Calculated properties

gaseous WCl5(thf)⁻, triplet, anion of: pentachloro(tetrahydrofuran)tungsten by B2GP-PLYP-D3(BJ)//ωB97X-D3(BJ) (remark: the singlet is spin-contaminated, so the true gap is probably about twice this) -> electronic energy of the singlet state with respect to the triplet state 0.33 eV
gaseous Cu(MeCp)2⁺, triplet, cation of: bis(methylcyclopentadienyl)copper by ωB97M-V//ωB97X-D3(BJ) (remark: a ground state's spin is unsure) -> electronic energy of the singlet state with respect to the triplet state 0.02 eV